transition-state theory with Eckart tunneling on ωB97M-V//ωB97X-D3(BJ) gives gas-phase protolytic ligand exchange between AlH(CH$_3$)$_2$ and CH$_3$C(O)OH forming Al(CH$_3$C(O)O)(CH$_3$)$_2$ and H$_2$ (remark: this method missed its lab check on rates; in ωB97M-V at 300 °C it's limited by collisions, so only an upper bound; overstated, as the saddle lies below the reactants) a log₁₀[k$_∞$(100 °C)/(cm³ molec⁻¹ s⁻¹)] of -9.4, a log₁₀[k$_∞$(200 °C)/(cm³ molec⁻¹ s⁻¹)] of -9.3, a log₁₀[k$_∞$(300 °C)/(cm³ molec⁻¹ s⁻¹)] of -9.3 and a log₁₀[k$_∞$(400 °C)/(cm³ molec⁻¹ s⁻¹)] of -9.3.

r2SCAN predicts that S on the Cu sublattice at the metastable structure of the Σ5 (310)[001] symmetric tilt boundary in θ-CuAl$_2$ (0.91 nm² per solute atom) (remark: not checked against measurements) has a free-surface segregation energy from its most stable form, off the lattice sites beside an empty Cu site, in bulk CuAl2 (negative if bound) (solute at its most stable site on either fracture surface) of -2.23 eV.

r2SCAN gives Zn migration by the interstitial mechanism in WC (P-6m2) a zinc Bader net charge in the minimum-energy state of 0.06 e, a μ(Zn) in the lowest-energy state of 0 Bohr magnetons, a ΔV$_{rel}$ (ground state) of 14.4 Å^3, a closest Zn-C contact in the lowest-energy structure of 1.86 Å and a closest Zn-W contact in the lowest-energy structure of 2.34 Å.

PBEsol ΔSCF on r2SCAN+rVV10 geometries gives an In atom (in C6H18ClInSbSi2; bonded to Cl and Sb, and to 2 O of the surface) of the adsorbed product of the step O-InCl2* + Sb(SiMe3)3 → O-InCl(Sb(SiMe3)2)* + SiMe3Cl (earlier: InCl3 monomer binds at O-H and loses Cl as HCl) on α-cristobalite SiO$_2$(101) with 4.9 Q³ silanols/nm² (surface concentration Γ = 0.61 nm⁻²) (remark: not checked against measurements; the product may have lower forms; less sure, as electrons probably drifted into a level that the hole pulls down) an In 3d5/2 CLS relative to In coordinated to 3 Cl in an isolated InCl$_3$ molecule of -2.45 eV.

r2SCAN+rVV10 predicts that the band of the umbrella of CH3 bonded to Al (2 modes per cell) at the reacting site after the step O-H* + AlMe3 → O-AlMe2* + CH4 on amorphous InGaZnO4 with 6.9 OH per nm² (1.2 nm² cell) (remark: such values missed their lab check in r2SCAN+rVV10; one small patch, and a learned potential made the glass; the product may have lower forms) has an ω$_{harm}$ (lowest mode of the band) of 1185 cm^-1, a highest harmonic normal-mode frequency within the band of 1202 cm^-1, a band position in the harmonic approximation with the electric vector perpendicular to the surface of 1202 cm^-1 and a harmonic wavenumber ν̃ probed by an in-plane electric field of 1188 cm^-1.

r2SCAN+rVV10 predicts that a shorted capacitor of polar (Pca21) HfO2 (001) between Hf-ended HfN(111) electrodes (8 cation planes thick, rock-salt HfN strained to fit the film, abrupt single-domain model, polarization counted from cubic fluorite) (remark: not checked against measurements; the electrode is strained by up to 5.8%) has an electric field in the film perpendicular to the interfaces (positive in the polarisation direction) of 4.1 MV/cm.

harmonic transition-state theory on rev-vdW-DF2 gives the reaction Nb(CH3)3Cl2* → Nb(CH2)(CH3)2Cl2* + H* on Si-terminated NbSi2(10-12) precovered with 9.8 H per nm² (1.53 nm² cell) (remark: this method missed its lab check on clean surfaces' barriers; the layer rearranges into a higher form than its reference, and a lower one may exist; the surface itself rearranges; may be too fast, as any rise to the separated fragments isn't counted) a log10(k$_1$/s⁻¹), forward step, T = 200 °C of 8.3, a log10(k$_1$/s⁻¹), forward step, T = 300 °C of 9.2 and a log10(k$_1$/s⁻¹), forward step, T = 400 °C of 9.8.

r2SCAN+rVV10 gives Ta(NtBu)(NEt2)3 adsorbed on bare wurtzite ZnO(10-10) (undissociated, 0.54 molecules/nm²) a Q$_{Bader}$(adsorbate), net of 0.23 e and a vacuum level shift upon adsorption of -0.91 eV.

HSE06-D3(BJ)//r2SCAN+rVV10 gives a neutral Ca atom on Al's site in clean (11$\bar{2}$0) AlN (A$_{cell}$ = 1.07 nm²) (remark: includes a rearrangement of the surface; its electronic state is in doubt; its k-points omit Γ, so the gap may be too wide) a theoretical gap of the thin slab with its surface states (with Ca in the third atomic layer) of 0.99 eV, a highest occupied level of the slab (with Ca in the third atomic layer, relative to vacuum) of -6.30 eV, a lowest unoccupied level of the slab (with Ca in the third atomic layer, relative to vacuum) of -5.31 eV, a theoretical gap of the thin slab with its surface states (with Ca in the fifth atomic layer) of 0.48 eV, a highest occupied level of the slab (with Ca in the fifth atomic layer, relative to vacuum) of -6.18 eV and a lowest unoccupied level of the slab (with Ca in the fifth atomic layer, relative to vacuum) of -5.70 eV.

r2SCAN+rVV10 gives the etch step (*Ge)2Ge(OH)2 + H2O(g) + H2O(g) → (*Ge)Ge(OH)3 + *GeH + H2O(g) (H2O breaking the Ge-Ge back bond, with a second H2O as the proton's relay; once the site has reacted with 1 H2O) on Ge(111):H (1 H per top Ge) (A$_{cell}$ = 1.25 nm²) (remark: this method missed its lab check on barriers) an intrinsic activation barrier (referenced to the adsorbed reactants) of 1.84 eV, an E(TS) − E(separated reactants) of 0.82 eV and a ΔE‡_rev (adsorbed products → TS) of 1.01 eV.

PBEsol ΔSCF on HSE06 geometries predicts that an O atom (bonded to 2 Al at 1.82 to 1.86 Å and 1 Ga at 2.06 Å; 2.8 Å from the defect's centre; 0.8 Å into the amorphous Al2O3 from the interface at the Ga face (0001) of Al0.25Ga0.75N) at an N vacancy with added F (charge 0; 0.6 Å into the Al0.25Ga0.75N from the interface at the Ga face (0001) of Al0.25Ga0.75N) in a stack of Al$_2$O$_3$ on (0001) Al$_{0.25}$Ga$_{0.75}$N (remark: atoms' shifts narrowly missed their lab check; one small model of the interface; the glass has partly ordered) has an O 1s XPS peak shift toward higher binding energy from the average position inside the amorphous Al$_2$O$_3$ before the defect is introduced of -0.26 eV, an initial-state O 1s CLS vs. the mean line of the defect-free a-Al$_2$O$_3$ interior of 0.39 eV and a final-state term in ΔE$_B$(O 1s), taking the interior mean of the defect-free amorphous Al$_2$O$_3$ as zero of -0.65 eV.

optB88-vdW//rev-vdW-DF2 gives the dissociation of adsorbed AlH(CH$_3$)$_2$ into adsorbed Al(CH$_3$)$_2$ and adsorbed H on the Al-terminated (100) surface of RuAl precovered with 2.5 ethylcyclopentadienyl (EtCp) per nm² (slab cell with a surface area of 1.61 nm²) (remark: the same calculation in rev-vdW-DF2 missed its lab check on clean surfaces' barriers; the layer rearranges into a higher form than its reference, and a lower one may exist; the search may have missed a lower arrangement of the layer; the clean surface's cell may differ in width) a transition-state destabilisation relative to the clean surface, both energies referenced to the gas (positive = less stable) of 1.14 eV.

r2SCAN predicts that molybdenum impurity at the CSL Σ3 (112)[1$\bar{1}$0] symmetric tilt boundary in face-centred cubic iridium (0.72 nm² per solute atom) (remark: not checked against measurements) has a free surface segregation energy E$_{seg}$ (bulk Ir substitutional reference, most stable site on either fracture surface, exothermic negative) of -0.16 eV.

harmonic transition-state theory on r2SCAN+rVV10//rev-vdW-DF2 gives the reaction MoO2Cl2* + B* → MoO2Cl* + BCl* on Mo(110) precovered with 23.2 B per nm² (1.12 nm² cell) (remark: the same calculation in rev-vdW-DF2 missed its lab check on clean surfaces' barriers; the barrier may be far too high, as the path may not begin at the reactant's lowest pose; may be too fast, as any rise to the separated fragments isn't counted) a base-10 logarithm of the per-site forward rate constant in s⁻¹ at 200 °C and unit coverages of 0.2, a base-10 logarithm of the per-site forward rate constant in s⁻¹ at 300 °C and unit coverages of 2.3 and a base-10 logarithm of the per-site forward rate constant in s⁻¹ at 400 °C and unit coverages of 3.9.

r2SCAN+rVV10 predicts that the etch step *Mg + *OH + HI(g) → *Mg-I + H2O(g) (HI turning OH into H2O) on hydroxylated MgO(111) (13.1 bridging OH nm⁻²) (A$_{cell}$ = 0.91 nm²) has a shift in the out-of-plane dipole per cell relative to the pre-step surface (positive toward vacuum, after reaction and loss of any volatile product) of -1.01 e Å.

r2SCAN predicts that an O atom (bonded to 1 Ga and 3 Zn; 2.65 Å from the defect) at an O vacancy (charge +2; the missing O was bonded to 1 In, 2 Ga and 1 Zn; nearest metals Zn at 2.2 Å, Ga at 2.3 Å, Ga at 2.4 Å, In at 2.5 Å and Zn at 3.4 Å) in amorphous In-Ga-Zn oxide (In:Ga:Zn = 3:1:2) (remark: such values missed their lab check; a learned potential made the glass) has a C_Q(¹⁷O) of -3.73 MHz and an asymmetry parameter of the nuclear quadrupole interaction of 0.39.